DFT results

Within HISS, a 2D sheet of titanium molybdenum sulfide TiMo₂S₆ (space group Cm) (2-layer slab) (remark: doubtful) is found to have an E_vac − E_VBM of 6.7 eV. The (001) surface of InHBr (space group C2/m) (13.4 Å film) was studied in DFT-HSE06, where its E_vac − E_VBM equals 5.6 eV. Within DFT (LDA), the (11-20) face of rubidium cadmium indium chloride RbCdInCl₆ (space group P312) (10.0 Å thick layer) is found to have an E_vac − E_VBM of 7.3 eV. Within r2SCAN+D3(BJ), the (11-20) face of ordered Cd₀.₈Zn₀.₂Se (space group R3m) (6.3 Å thick layer) is found to have an E_vac − E_VBM of 5.9 eV.